Within vdW-DF2, orthorhombic CrIr3Ru2 (Amm2) is found to have a calculated bandgap of 0.00 eV. monoclinic Nb2MoS8 (C2/m) was studied in WC, where its calculated bandgap equals 0.00 eV. Within hybrid DFT (HSE06), trigonal NiAg2CuIn2 (P3m1) (-4.5% biaxial strain in the (0001) plane) is found to have a calculated bandgap of 0.00 eV. Within QSGW, monoclinic HfZrSi4C6 (Cm) is found to have a calculated bandgap of 1.24 eV.